First-principles data

formula & space group & case & method & remark & result \\
\hline
the aqueous cleavage of the Si-N bond of Si(CH3)(NH2)2-NHSiH3 (a cluster model of SiCN) by OH⁻ with N(CH3)4⁺ & - & 3 further explicit waters, etchant at 1 mol/L, its parts already together, associative path & B3LYP-D4/C-PCM & this method missed its lab check; ωB97M-V's Si-N barriers are far below those from measured etch rates & Gibbs energy change at 25 °C on going from the structure at the foot of the ωB97M-V barrier to the one at its top 77.3 kJ/mol \\
third intermediate in the aqueous cleavage of the Si-Si bond of SiF3-SiH(SiH3)2 (a cluster model of silicon) by OH⁻ & - & 3 further explicit waters, etchant at 1 mol/L, associative path; at this point: with the bond broken and a new group on the center & B3LYP-D4/C-PCM & - & internuclear distance of the scissile Si–Si bond to the leaving group 4.727 Å; Si-O bond length (entering group) 1.556 Å; angle between the newly formed bond and the leaving-group bond 64 ° \\
reactant complex of the gas-phase abstraction Ni(Me-amd)2 + OH → Ni(CH3NC(CH2)NCH3)(Me-amd) + H2O & - & doublet; Me-amd: N,N'-dimethylacetamidinate & ωB97X-D3(BJ) & - & entropy minus the summed entropies of the isolated reactants, all at 1 bar and 298 K -141.9 J/(mol K); Ni–O distance for the extra bond between the two reactants 1.81 Å; Ni–O Mayer BO (additional inter-reactant bond) 1.03; Hirshfeld group charge Q of the atoms originating from the first reactant 0.28 e; net unpaired spin population on the atoms from the first reactant 0.97 \\
host O atom near the interface of a-SiO2 on a-InGaZnO4 (model 2) & - & 4.2 Å into the amorphous InGaZnO4 from interface 1, total charge +1, reaction: O-H → H on another O, sought towards the channel's middle & HSE06 & one path at one site in one model; an end point may not be fully relaxed; the climb out of an intermediate well exceeds this barrier; more than one step, with one saddle converged; not checked against measurements & forward energy barrier 0.38 eV \\
one adsorbed Ti atom on a (111)-oriented Ag substrate compressed by 1.5% along both in-plane directions & - & - & r2SCAN+rVV10 & - & shortest distance to an Ag atom at the transition state of the lowest-barrier hop 2.67 Å; height above the topmost atom of the clean surface at the saddle point of the lowest-barrier hop 2.09 Å; q_Bader at the saddle point of the easiest hop 0.83 e; magnitude of the adatom's Hirshfeld magnetic moment (spin only) at the easiest hop's transition state 2.43 μB \\
wurtzite AlN & P63mc & Be on Al's site next to Zn on Al's site, charge -1, spin 1/2, about Cs symmetry, nucleus: Be with 4 N at 1.80 to 1.84 Å, part of the defect, 1.81 Å from the atom with the most spin & HSE06 & - & smallest in absolute value of the three ⁹Be principal hyperfine couplings 2.31 MHz; principal ⁹Be hyperfine coupling of middle magnitude 4.55 MHz; principal ⁹Be hyperfine coupling largest in magnitude 5.28 MHz \\
a-Nb2O5 & - & reaction Nb-O + CH3OH → Nb-OCH3 + H-O of one molecule with one Nb-O bond, activated complex for one scissile bond (2.05 Å, chosen for a low TS), attacked Nb center bound to 6 O, leaving-group O to 2 Nb at 135° to the scissile bond & r2SCAN+rVV10 & a learned potential made the glass; the attacked bond doesn't fully break & Bader effective charge of the Nb being attacked 2.86 e; Bader effective charge of the departing O atom -1.20 e; Bader charge on the O atom of the molecule -1.15 e; Bader charge of the transferred hydrogen 0.65 e \\
O_i near SiO2/4H-SiC on the polar (0001) and (0001̄) faces (model 3) & - & 0.7 Å into the amorphous SiO2 from interface 1, the Si face, (0001), of 4H-SiC against SiO2, bonded to 1 C + 1 Si at charge +2, bonded to 2 Si at charge -2 & HISS & one site in one model; the same calculation in HSE06 missed its lab check & defect level (+2/0) above EV of 4H-SiC 0.75 eV \\
corundum (aluminum(III) oxide) & - & interstitial nickel atom, spin-polarized, total moment 0 μB at charge state 0 and 1 μB at charge state -1 & r²SCAN & one charge is never the lowest (negative U); from an extrapolated curve; such values missed their lab check & reorganization energy in charge state -1, from the optimized geometry of charge state 0 1.63 eV; Huang-Rhys parameter for charge state -1, from the relaxed geometry of charge state 0 37 \\
cubic boron monoarsenide & F-43m & interstitial potassium atom & r²SCAN & - & net atomic charge of K from Bader analysis, defect charge state +1 0.43 e \\
cubic indium monophosphide & F-43m & Li_i at the P-terminated core of the 90° Shockley partial, Burgers vector 1/6⟨112⟩, line along ⟨110⟩, glide plane (111), core structure: glide set, with the double-period reconstruction, one defect per 16.7 Å of line & HSE06 on r2SCAN geometries & not checked against measurements; includes the potential of a charged line, which depends on the cell & ε(+1/-1) − E_VBM,bulk at the core 0.99 eV; ε(-1/-3) − E_VBM,bulk at the core 1.28 eV \\
clean (100) facet of ZrN & - & ordered monolayer of the phosphonic acid C8H19O3P (R-PO(OH)2 → RPO3H* + ½ H2, R = octyl), coverage 3.82 molecules nm⁻², 2 per surface cell & optB88-vdW on rev-vdW-DF2 geometries & not checked against measurements & energy of reaction per attached molecule starting from the unfunctionalised substrate and the gas (negative if downhill) -4.93 eV \\